First-principles data

Pt2SbS6 (C2/m) by r2SCAN+rVV10 -> plasma frequency 1.26 eV, RMS Fermi velocity 2.10 ×10⁵ m/s, interconnect figure of merit ρλ 67.5 ×10⁻¹⁶ Ω m², lowest plasma frequency ω_p 0.67 eV, Drude plasma energy (maximum over directions) 1.83 eV, ρ × λ (best axis) 33.0 ×10⁻¹⁶ Ω m²
Fe3Pd12Au (P4/mmm) by r2SCAN -> plasma frequency 5.15 eV, RMS Fermi velocity 4.86 ×10⁵ m/s, interconnect figure of merit ρλ 12.0 ×10⁻¹⁶ Ω m², lowest plasma frequency ω_p 4.97 eV, Drude plasma energy (maximum over directions) 5.24 eV, ρ × λ (best axis) 10.9 ×10⁻¹⁶ Ω m²